Calculated properties

crystal & space group & theory & result \\
\hline
CsNaPH & P3m1 & r2SCAN+rVV10 & electron mass (in the ab plane) 0.33 m_e; electron mass (along c) 0.52 m_e \\
U₂CeCs₃S₆ & C2/m, no. 12 & r2SCAN+rVV10 & electron mass (along b) 0.39 m_e; electron mass (along a) 0.43 m_e; electron mass (normal to the ab plane) 0.63 m_e \\
Rb2ScNpTe4 & P2/m & r2SCAN+rVV10 & electron mass (along b) 0.35 m_e; electron mass (at 10° from [101]) 0.88 m_e; electron mass (at 2° from [10−1]) 1.8 m_e \\
ordered Hf₀.₅Zr₀.₅O₂ & I4₁md, no. 109 & DFT-r2SCAN & electron mass (in the ab plane) 1.2 m_e; electron mass (along c) 0.79 m_e \\
BaCa₆O₁₇As₄ & R-3m, no. 166 & DFT-r2SCAN & electron mass (in the ab plane) 0.52 m_e; electron mass (along c) 0.47 m_e \\
Ni₃Ag₄Sb₂O₁₀ & C2/m, no. 12 & r2SCAN+U & electron mass (normal to the ab plane) 0.33 m_e; electron mass (along b) 0.51 m_e; electron mass (along a) 0.55 m_e \\
Rb4KTl3Cl8 & R-3m & r2SCAN+rVV10 & electron mass (in the ab plane) 0.51 m_e; electron mass (along c) 0.81 m_e \\
YPbNaF₆ & P4₂nm, no. 102 & DFT-r2SCAN & electron mass (in the ab plane) 1.2 m_e; electron mass (along c) 4.2 m_e \\
C₁₅H₁₀Br₄N₂ & P-1, no. 2 & r2SCAN+rVV10 & electron mass (at 8° from a) 15 m_e; electron mass (at 25° from [01−1]) 26 m_e \\
Rb2SmTmS4 & P2/m & r2SCAN+rVV10 & electron mass (along b) 0.47 m_e; electron mass (at 8° from the normal to the bc plane) 0.55 m_e; electron mass (at 8° from c) 0.71 m_e \\
LiTf & P2₁/c, no. 14 & r2SCAN+rVV10 & electron mass (along c) 0.86 m_e; electron mass (along b) 1.1 m_e; electron mass (normal to the bc plane) 3.9 m_e \\
cesium hexachlorotungstate(V) & R-3, no. 148 & r2SCAN+U+rVV10 & electron mass (in the ab plane) 17 m_e; electron mass (along c) 12 m_e \\